Formula, Method, Remark, Energy change on adsorbing an isolated atom on the surface (negative if bound) [eV]
a single Mo adatom on bare InAs(110), r²SCAN+rVV10, "this method missed its lab check on metal adatoms; the adatom is metastable, as it's lower once it enters or rearranges the surface; it lies within the top layers, so is no ordinary adatom; functionals disagree on its spin", -2.481